r²SCAN+rVV10 predicts that a rearranged F-bearing amorphous HfO2 surface in which 0.8 O atoms per nm² have each been replaced by 2 F (1.20 nm^2 surface supercell) (remark: one patch of a glass that a learned potential made) has an E_vac(modified) − E_vac(unmodified), each relative to the potential deep in the slab of -0.26 eV.

transition-state theory on optB88-vdW//r²SCAN+rVV10 predicts that the reaction MoO2Cl2 → MoO2Cl* + Cl* on ruthenium (0001) surface with an ordered (2×2) oxygen adlayer in hcp hollows at 1/4 monolayer coverage (surface cell area 1.01 nm², p = 10 Pa) (remark: r2SCAN+rVV10 missed its lab check on sticking probabilities; an upper limit; no saddle was found) has a log10 of the reaction probability at 250 °C of 0.0.

rev-vdW-DF2 gives MoCl5 adsorbed on Mo(111) (remark: this method missed its lab check on binding energies; some starts fell apart, so it may be short-lived) a free energy of adsorption with harmonic vibrational contributions at 200 °C and 10 Pa of -5.49 eV, a free energy of adsorption with harmonic vibrational contributions at 300 °C and 10 Pa of -5.20 eV and a free energy of adsorption with harmonic vibrational contributions at 400 °C and 10 Pa of -4.91 eV.

transition-state theory on HSE06-D3(BJ)//r²SCAN+rVV10 gives the reaction BCl3(g) + H* → BCl2* + HCl(g) (exchange with a surface group; the two bonds swap partners) at a surface Si atom on Si(110) surface covered with adsorbed hydrogen (periodic surface cell, 1.25 nm²) (remark: not checked against measurements) a log10 of the number of barrier crossings per second per free site from the gas at 1 Torr, 400 °C of -9.7, a log10 of the number of barrier crossings per second per free site from the gas at 1 Torr, 600 °C of -6.9, a log10 of the number of barrier crossings per second per free site from the gas at 1 Torr, 800 °C of -5.1, a log10 of the number of barrier crossings per second per free site from the gas at 1 Torr, 1000 °C of -3.8, a log10 of the rate constant in s⁻¹ from the adsorbed state at 400 °C of -1.6 and a log10 of the rate constant in s⁻¹ from the adsorbed state at 600 °C of 1.6.

transition-state theory on HSE06-D3(BJ)//r²SCAN+rVV10 gives the reaction [C4H12NSi]* + Ru(EtCp)2 → EtCp* + [C4H12NSi]Ru(EtCp)* (Ru(EtCp)2 = bis(ethylcyclopentadienyl)ruthenium) at a full inhibitor layer of bis(dimethylamino)dimethylsilane (bound by SiMe2(NMe2)2 + H* → SiC4H12N* + C2H7N; 2.3 per nm²) on hydroxylated m-ZrO2(-111) slab carrying 4.5 bridging OH per nm² (surface cell area 1.33 nm², p = 10 Pa) (remark: not checked against measurements; from a constrained structure, not a true saddle; the reference layer relaxed to a lower form; with estimated vibrations) an Arrhenius activation energy of the reaction from the adsorbed state at 250 °C of 5.79 eV, a log10 k_fwd (k_fwd in s⁻¹, adsorbed reactant) at 250 °C of -43.3 and a log10 of the reaction probability at 250 °C of -56.3.

r²SCAN+rVV10//rev-vdW-DF2 gives adsorbed SiH2Cl on CoSi(100) (mixed Co/Si termination, Co precoverage 20.5 nm⁻²) (cell cross-section 1.17 nm^2) (remark: the same calculation in rev-vdW-DF2 missed its lab check on clean surfaces; the energy of spin polarization is rev-vdW-DF2's; an adsorbed state may be short-lived; the slab's lower magnetic state isn't used) a formation energy relative to SiH4(g), HCl(g) and H2(g) of -3.56 eV.

r2SCAN meta-GGA predicts that a N interstitial in AlAu (P2_1/m, no. 11) (cell_angle_beta 92) has a relaxation volume V_rel calculated with a supercell of 240 lattice sites of 12.5 Å^3, a shortest defect–Al distance of 1.83 Å and a QTAIM charge of the N defect atom of -2.21 e.

LAK on r²SCAN geometries gives an O atom (bonded to 2 In, 1 Ga and 1 Zn at 1.88 to 2.23 Å) in a-InGaZnO (In:Ga:Zn = 3:1:2) (pristine, quenched model 2) (remark: such values missed their lab check; a learned potential made the glass) a C_Q (e²qQ/h) of ¹⁷O of 2.96 MHz.

r2SCAN meta-GGA predicts that vacancy-mediated Cu diffusion in W2C (P-31m, no. 162) (substitutional on the W site, paired with V_W) (remark: not checked against measurements; activation energies built on it missed their lab check) has an Em along [001] of 2.79 eV, an upper limit on the migration energy for diffusion in all three dimensions of 3.02 eV and a highest saddle-point energy for solute jumps, relative to the most stable solute–vacancy pair of 2.47 eV.

HSE06 + Boltzmann transport with a constant mean free path gives RhLaGe2 (Cmcm, no. 63) (r2SCAN cell and atomic positions, with b > a > c) (remark: the same calculation in r2SCAN missed its lab check; so anisotropic that a polycrystal's value can lie far from the mean) a nH(295 K) from the magnitude of the mean Hall coefficient of 3.32 ×10²² cm⁻³ and a μ_Hall/ℓ (T = 295 K, MFP ℓ in nm) of 1.26 cm²/Vs.

optB88-vdW//rev-vdW-DF2 gives C2H2 adsorbed on Al/Ni-terminated NiAl(110) precovered with 3.2 I per nm² (0.94 nm² cell) (remark: the same calculation in rev-vdW-DF2 missed its lab check on clean surfaces) a ΔE_ads (negative for stable adsorption) of -2.18 eV and a change in adsorption energy relative to the clean surface (positive = weaker binding) of -0.11 eV.

HSE06 ΔSCF on r²SCAN+rVV10 geometries gives a Hf atom (in C5H5Hf; bonded to 5 C, and to 3 O of the surface) of the adsorbed product of the step O-H* + (O)2Hf(C5H5)(NMe2)* → (O)3Hf(C5H5)* + HNMe2 (earlier: HfCp(NMe2)3 binds at O-H and loses NMe2 as HNMe2, then the grafted group loses NMe2 as HNMe2 to another O-H) on OH-terminated amorphous SiO2 (4.1 OH nm⁻²) (adsorbate coverage of 0.69 per nm²) (remark: not checked against measurements; one small patch, and a learned potential made the glass; the surface is metastable, as it has a lower form; the product may have lower forms; less sure for a transition metal in a compound) a ΔEB(Hf 4f7/2) vs. gas-phase CpHf[N(CH3)2]3 (Hf bonded to 3 N and 5 C) of 2.32 eV.

LC-ωPBE-D3(BJ)/SMD//B3LYP-D4 predicts that the aqueous cleavage of the Sn-O bond of Sn(OH)3-OSn(OH)2CH3 (a cluster model of a tin-oxo resist) by OH⁻ (3 further explicit waters, etchant at 1 mol/L, hydrolysis) (remark: this method missed its lab check; the change with temperature is unreliable; the metal has fewer neighbors than in many solids, so may react far more easily than its film; the metal may hold too few waters; ωB97M-V's barriers on metals are below measured ones; forms with a further bridge, which can be much lower, were left out) has a log10 of the reaction rate per bond in 1/s from the Eyring equation at 80 °C with 1 M etchant of 8.8.

r²SCAN-D4//ωB97X-D3(BJ) gives the gas-phase dissociative electron attachment e⁻ + TaF4(OSiMe3) → TaF3(OSiMe3) + F⁻ (remark: not checked against measurements) a thermodynamic threshold (T = 0 K) of 2.92 eV.

r²SCAN+rVV10 gives an unsupported 6-cation-layer HfO2 (101) slab cleaved from the tetragonal P42/nmc phase (indexed on a 3.6 × 3.6 × 5.2 Å cell, bare, doped with 1 La for Hf and 1 interstitial H per 45 Å² cell, dopants in the middle layers) (remark: not checked against measurements; the doped film is only metastable) a site-averaged lanthanum effective coordination number of 7.8, an average nearest-neighbor bond length of La of 2.431 Å, an average Bader charge of La of 2.16 e, a min. La–H dist. of 3.79 Å and a change in bond vectors far from the dopant atoms (mean) of 0.06 Å.

r²SCAN+rVV10 predicts that N substituting for Te in free-standing monolayer 2H-WTe2 (remark: such values missed their lab check) has a (0/+) defect level above the top of the valence band of -0.22 eV, a (0/+) defect level below the bottom of the conduction band of 1.39 eV, a (+1/0) transition level referenced to vacuum of -5.10 eV, a (-/0) defect level above the top of the valence band of 0.52 eV, a (-/0) defect level below the bottom of the conduction band of 0.65 eV and a (0/-1) transition level referenced to vacuum of -4.35 eV.

ωB97M-V/C-PCM//B3LYP-D4 with no outer waters and a literature proton hydration energy predicts that the reaction [Pb(C2H3N3)(H2O)5]²⁺ ⇌ [Pb(C2H2N3)(H2O)3]⁺ + 2 H2O + H⁺ in aqueous solution (ligand, in any protonation state: 1,2,4-triazole) (remark: the same calculation in ωB97M-V/SMD missed its lab check) has a pKa (25 °C) of 4.9.

r2SCAN meta-GGA predicts that a Ga atom (bonded to 4 O; 3.27 Å from the defect) at interstitial H (charge +1; as a hydroxyl; nearest metals Ga at 2.4 Å, Zn at 2.4 Å, In at 3.1 Å, Ga at 3.3 Å and Ga at 3.3 Å) in low-density a-InGaZnO4 (ρ = 5.24 g/cm³) (remark: such values missed their lab check; a learned potential made the glass) has a C_Q (e²qQ/h) of ⁷¹Ga of -18.3 MHz and a quadrupolar asymmetry parameter ηQ of 0.70.

PBE0-D3(BJ)//ωB97X-D3(BJ) predicts that gaseous CoCl2Br (name: bromodichlorocobalt) (remark: the triplet is spin-contaminated, so the true gap may differ much) has a ΔE(quintet → triplet) excluding zero-point energy of 0.68 eV.

r2SCAN meta-GGA gives a freestanding [110]-oriented nanowire, 1.84 nm in diameter, of AlIr (Pm-3m, no. 221) (longitudinal transport at 300 K, one 84-atom Al42Ir42 unit per period) (remark: not checked against measurements; the k-mesh may miscount a channel) a ballistic conductance of 11.2 G₀, a ballistic conductance normalised to cross-sectional area of 0.327 ×10¹⁵ S/m², a ballistic conductance per unit area relative to bulk of 1.07 and a fraction of bulk conductivity at the same constant scattering time of 0.524.

DD-RSH-CAM gives Ni on W's site in 2H-WS2 (P63/mmc) (remark: a lower state may be missing; this method missed its lab check on levels) a ZPL (e⁻ capture at q = 0) of 1.18 eV, a reorganisation energy λ for electron capture by a centre of charge 0 of 0.05 eV, a PL peak position for radiative electron capture by the 0 charge state of 1.13 eV and a free-to-bound emission linewidth at 300 K (electron capture in charge state 0) of 0.12 eV.

harmonic transition-state theory on optB88-vdW//rev-vdW-DF2 predicts that the reaction SiF3CH3* → CH3* + SiF3* on Si-terminated tetragonal MoSi2(112) (remark: the same calculation in rev-vdW-DF2 missed its lab check on barriers) has a log10(kf/s⁻¹) at 200 °C of -5.1, a log10(kf/s⁻¹) at 300 °C of -2.2, a log10(kf/s⁻¹) at 400 °C of -0.2, a lg(k_rev/s⁻¹) at 300 °C, site-normalised, unit coverages of -8.9 and a log10 of the reaction probability per incident gas molecule at 300 °C of -14.7.

LAK + Boltzmann transport with a constant mean free path predicts that CeMg2Si2-type Pd2BaAs2 (relaxed using the r2SCAN functional) (remark: not checked against measurements) has an orbital contribution to the transverse MR ratio (3-axis avg., B·λ = 100 T·nm) of 0.70 %, an orbital contribution to the transverse MR ratio (3-axis avg., B·λ = 1000 T·nm) of 17 %, a longitudinal orbital MR (three-axis average, field × mean free path = 100 T nm) of 0.15 % and a longitudinal orbital MR (three-axis average, field × mean free path = 1000 T nm) of 3.1 %.

r2SCAN meta-GGA predicts that V_O + 2 F near the a-SiO2/a-InGaZnO4 interface (6.4 Å from interface 1 on the amorphous InGaZnO4 side) (remark: one site in one model; shallow levels aren't counted) has a q for E_VBM ≤ EF ≤ E_CBM in a-InGaZnO4 of 0.00 e.